| Compound | Symmetry | System | Functional | Remark | HSE06 valence band offset (hole barrier) from CdTe at the most stable surface [eV] |
|---|---|---|---|---|---|
| CaSnF6 | P-31c | (11-20) surface, against: CdTe | band alignment (HSE06, as a correction to r²SCAN+rVV10) | about 0.8 eV more on a face of like energy | 6.07 |